Crystal	Symmetry	System	Theory	Remark	Result
encounter complex of RhCl(CO) and SiH2Cl2 en route to the oxidative-addition product RhH(SiHCl2)Cl(CO) in the gas phase	-	triplet state	PBE0-D3(BJ)//ωB97X-D3(BJ)	not checked against measurements	enthalpy relative to the separated reactants at 298 K -38.4 kJ mol⁻¹
ordered Hf0.5Zr0.5O2	Pc, No. 7	Zn_i migration, an ordered alloy, path: the lowest for long-range travel along one line, charge 0	DFT (PBEsol)	a rival form or path lies close; not checked against measurements	lowest eigenvalue of the saddle-point elastic dipole tensor relative to the orientation-averaged ground state (positive for lattice expansion) -1.9 eV; intermediate principal component of the activation elastic dipole, saddle point minus orientation-averaged ground state (positive if it expands the crystal) 4.3 eV; highest principal value of the activation elastic dipole tensor (saddle point minus orientation-averaged ground state, positive for expansion) 12.3 eV
β-Si3N4	P63/m	As on N's site, on the N site with 3 Si neighbours at a mean 1.73 Å, net spin 1 μB at charge +1 and 0 μB at charge 0, in a metastable form at charge 0	HISS	one charge is never the lowest (negative U); such barriers missed their lab check, and real ones can be far lower	E_b,n (classical, CC diagram, q = +1 before capture) 2.45 eV; classical activation energy for hole capture at charge 0, from the CC diagram 1.58 eV; non-radiative hole-capture barrier by Marcus theory, starting from charge state 0 1.26 eV
hydroxylated monoclinic-phase HfO2(-111) with 2.3 terminal OH/nm² and 2.3 bridging OH/nm², after adsorbing 1.5 HF/nm²	-	reaction HF(g) → HF(surface, split or whole), surface unit cell of 1.31 nm²	HSE06//r2SCAN+rVV10	not checked against measurements	mean ΔE_rxn from zero up to this coverage -1.67 eV; average ΔE of reaction over the coverage range from 0.8 per nm² to the present coverage -1.53 eV
(110)-cut slab of B1-AlN (Fm-3m) with 16 cationic layers and vacuum on both sides	-	clean surface	r2SCAN+rVV10	not checked against measurements	longitudinal surface stress along the 2.85 Å edge of the surface cell (negative if compressive) -8.59 N/m; surface stress τ transverse to the 2.85 Å unit-cell edge (τ > 0 tensile) 11.09 N/m; magnitude of the shear component of the surface stress along the 2.85 Å axis 0.01 N/m
amorphous phase of In-Ga-Zn-O with 3:2:1 cation stoichiometry	-	H atom (of a hydroxyl; nearest O at 0.973 and 2.28 Å; its O has Ga at 2.02 Å (which has 5 O), Zn at 2.19 Å (5 O), In at 2.34 Å (4 O)) at interstitial H (charge -1; as a hydroxyl; nearest metals Zn at 2.6 Å, Ga at 2.6 Å, In at 2.8 Å, Ga at 2.9 Å and Zn at 3.3 Å)	DFT (r2SCAN)	such values missed their lab check, which had only other elements; a learned potential made the glass; metals trap two of the electrons, and in HSE06 such forms are almost never as stable as charge +1; includes a lasting rearrangement of the glass	C_Q(²H) 0.278 MHz; EFG asymmetry parameter η 0.01
reaction RuCp2* + H* → Ru(Cp)* + CpH* on Ru(0001) precovered with 10.1 H per nm²	-	1.59 nm² surface supercell	harmonic transition-state theory on r2SCAN+rVV10//rev-vdW-DF2	the same calculation in rev-vdW-DF2 missed its lab check on clean surfaces' barriers; the search may have missed a lower arrangement of the layer; the path may rise further; only an estimate, as no saddle converged; may be too fast, as any rise to the separated fragments isn't counted	200 °C forward rate constant per site at unit coverages, log10(k/s⁻¹) -7.4; 300 °C forward rate constant per site at unit coverages, log10(k/s⁻¹) -3.8; 400 °C forward rate constant per site at unit coverages, log10(k/s⁻¹) -1.2
C-precovered Mo(110) (8.9 C per nm²) with adsorbed CO	-	1.12 nm² surface supercell	rev-vdW-DF2	the surface itself rearranges; the layer rearranges into a higher form than its reference, and a lower one may exist; the layer has a lower arrangement that the search missed; may include a further rebuilding of the surface	net Bader charge of the adsorbate -1.17 e; Δφ on adsorption 0.14 eV; highest harmonic wavenumber of the adsorbate 1167 cm-1